compound	space group	case	method	remark	result
Ni2In2O7	Fd-3m	-	DFT (r2SCAN)	-	magnetic moment per atom 0.0 μ_B/atom
ScCo2Ge	Fm-3m	(110) surface	DFT (r2SCAN)	-	surface formation energy 1.7 J/m2
CuSiAsS	P3m1	(10-12) facet	DFT (r2SCAN)	may be polar	surface formation energy 0.7 J/m2
HfSn3O8	Pmmm	-	DFT (r2SCAN)	-	electronic contribution to the dielectric constant from r2SCAN 4.17
RbSr5Cr8P8	Amm2	-	r²SCAN+rVV10	-	K0 31 GPa
In2GaAs3	P3m1	-	r²SCAN+rVV10	-	volume 26 Å³ per atom
Yb2ScTaO6	R3	-	DFT (r2SCAN)	-	rigidity modulus 74 GPa; Young's modulus (Y) 193 GPa
Cu6Ge5O14(CO4)	P1	-	r²SCANh	-	ΔHf -1.3 eV atom⁻¹